DFT results

Within r²SCAN+rVV10, RbMgAlS3 (C2221) is found to have an E_f of -1.4 eV per atom.

Within r2SCAN, Ba3PdAu2Al9 (P4/nmm, #129) is found to have a calculated density of 5.61 g/cc, an energy relative to competing phases of 34 meV atom⁻¹, an atomization energy per atom of 3.79 eV per atom and a N(E_F) of 0.45 per eV per atom.

AgNpO4 (P21/c, #14) was studied in r2SCAN, where its calculated density equals 8.19 g/cc, its energy relative to competing phases equals 40 meV atom⁻¹ and its atomization energy per atom equals 5.10 eV per atom.

a La3CuO6(001) slab (P2/m, #10) was studied in r²SCAN+U+rVV10, where its specific surface energy equals 1.2 J m⁻².